DFT results

Within LDA (VWN), Ca$_{2}$TeCl$_{2}$ in P$\bar{3}$m1 is found to have a calculated bandgap of 2.51 eV.
Within sX-LDA, ScAgSe2 in P212121 is found to have a calculated smallest direct gap of 1.670 eV.
Within DFT-PBEsol, InV$_{2}$Hf in P4/mmm (remark: not the ground state; doubtful) is found to have a density of states within about 0.2 eV of the Fermi energy of 1.424 states/eV per atom, an average Fermi velocity of 2.031 10⁵ m/s, a Hill-averaged shear modulus G$_{H}$ of 47.72 GPa, a Young's modulus E in the Hill approximation of 128.7 GPa, a C$_{11}$ of 175.1 GPa and a C$_{12}$ of 139.0 GPa.
Within DFT-PBEsol, AlCu$_{3}$Ir$_{4}$ in I4/mmm is found to have a density of states within about 0.2 eV of the Fermi energy of 1.343 states/eV per atom, a Hill-averaged shear modulus G$_{H}$ of 87.37 GPa, a Young's modulus E in the Hill approximation of 235.9 GPa, a C$_{11}$ of 432.0 GPa, a C$_{12}$ of 116.2 GPa and a C$_{13}$ of 240.6 GPa.